Calculated properties

Within HSEsol, Ti₆N₆TeS₂ in P3̄1m, #162 (at the lattice parameters of Zr₆N₆TeS₂) is found to have a theoretical band-gap energy of 0.00 eV.

In the lab, V2O3 (R-3c) shows a formation enthalpy of -296 kcal/mol (298 K). corundum-type V2O3 in R-3c was studied in SCAN (remark: doubtful: it includes the strain energy of another functional's geometry), where its formation energy from the elements equals -2.72 eV per atom.